DFT results

According to r²SCAN, trigonal IrNaS2(10-10) surface (space group P-3m1, #164) (thickness t = 15.7 Å) has an IP of 4.7 eV.

According to HSE, a neutral Tl vacancy (site 3 of 3) in Tl3TiOF5 (space group P1) (30-atom cell) has an average outward relaxation of the first-neighbor shell around the defect of 0.059 Å and a largest host-atom relaxation distance of 0.873 Å.

According to rVV10, rhombohedral AcBrFI (space group R3m, #160) has a calculated direct gap Eg,dir of 3.373 eV.

At the evGW0@r2SCAN level, Pt substituting for Ir in IrN2 (space group P21/c) (1 in 12) (remark: doubtful) shows a calculated max. energy gap near EF of 0.385 eV and a calculated E_gap (HOMO-LUMO) of 0.385 eV.

At the r²SCAN level, tetragonal ordered Hf0.5Zr0.5Si0.5Ge0.5O4 (space group I-4m2, #119) shows a Debye temperature derived from elastic moduli of 605.9 K.

At the rVV10 level, an ultrathin sheet of rhombohedral SSb2Te2 (space group R-3m, #166) (layer number N = 1) shows an electron band mass of 0.10 m0.

As measured, Si0.5Ge0.5 (alloy, amorphous) has an optical gap of 1.45 eV (film, hydrogenated a-Si,Ge:H, about 50 at.% Ge, glow discharge, Tauc plot). According to LDA, SiGe (space group Amm2) (under +1.5% of biaxial strain in the (10-10) plane) has a calculated max. energy gap near EF of 0.313 eV and a calculated E_gap (HOMO-LUMO) of 0.313 eV.

According to MACE-MPA-0 (machine-learned potential), a neutral Pt vacancy (site 4 of 5) in VMoPt14 (space group P4/mmm) (32-atom cell, from the pure elements) has a ΔEf of 1.3 eV.

According to GGA-PBEsol, monoclinic ordered Mg0.2Cd0.6Hg0.2Te(010) surface (space group Cm, #8) (thickness t = 9.2 Å) has an electron affinity χ of 3.9 eV.

At the r²SCAN level, a Cd-for-Tl substitution in orthorhombic AsHgS3Tl (space group Cmce, #64) (25% Cd doping) (remark: doubtful) shows a total magnetic moment per cell of 0.111 μB and a largest local magnetic moment (spin contribution) of 0.037 μB.

According to MS-PBEl, neutral antisite Mo on the Se sublattice (next to 2 Mo and 1 Pt) in a sheet of MoPtSe6V (27-atom supercell) has a DOS near EF (about ±0.4 eV) of 0.405 states/eV per atom.

At the r²SCAN level, Sn substituting for Sb (site 6 of 8) in In2Ga3Al3Sb8 (space group P1) (1 in 16) shows an a-axis lattice constant of 4.408 Å, a cell length b of 7.603 Å, a cell length c of 15.23 Å, a mean dopant-site bond length (CN = 4) of 2.674 Å and a relative change in mean atomic volume of -0.064 %.